At the r²SCAN+U+V level, VS3 in P21/m (element: V) shows an average Hubbard interaction ⟨U⟩ by the linear-response (LR) method at the r2SCAN level of 5.90 eV and a metal–ligand ⟨V⟩ (LR, r2SCAN) of 0.44 eV.

At the r²SCAN+U+V level, KCr3S5 in C2/m (element: Cr) shows an average Hubbard interaction ⟨U⟩ by the linear-response (LR) method at the r2SCAN level of 5.74 eV and a metal–ligand ⟨V⟩ (LR, r2SCAN) of 0.46 eV.